Li4Cl3Br (Pm-3m)
functional: DSH+SOC
theoretical band gap: 8.90 eV

calcium hafnate (No. 12)
functional: DFT-HSE06
theoretical band gap: 5.23 eV

H<sub>5</sub>NCl<sub>2</sub> (No. 44)
functional: r2SCAN+D3(BJ)
theoretical band gap: 6.12 eV

In<sub>3</sub>Al<sub>3</sub>P<sub>2</sub>Sb<sub>4</sub> (No. 156)
functional: GAM
theoretical band gap: 0.00 eV